Crystal	System	Functional	Remark	Result
AlN(0001) under H coverage	neutral P atom on N's site, H on three top atoms in four, 1.00 nm² cell	HSE06-D3(BJ)//r2SCAN+rVV10	r2SCAN+rVV10 missed its lab check; includes a rearrangement of the surface	segregation energy from the sixth atomic layer to the second atomic layer (negative if favourable) -1.99 eV
H-covered (000-1) surface of GaN	neutral Sn atom on Ga's site, H on three top atoms in four, 1.05 nm² cell	rev-vdW-DF2//r2SCAN+rVV10	r2SCAN+rVV10 missed its lab check; the polar slab has an unscreened field	segregation energy, 6th atomic layer → 2nd atomic layer (negative = favourable) -0.03 eV; fourth-layer segregation energy, referenced to the sixth layer, negative if favourable -0.13 eV
Cl-terminated Si(110)	neutral N atom on Si's site, 1.25 nm² cell	r2SCAN+rVV10	this method missed its lab check; includes a rearrangement of the surface; includes the strain of a crowded layer	segregation energy, 6th atomic layer → 2nd atomic layer (negative = favourable) -0.74 eV; E_seg(6→3), negative = favourable -0.15 eV; fourth-layer segregation energy, referenced to the sixth layer, negative if favourable -0.07 eV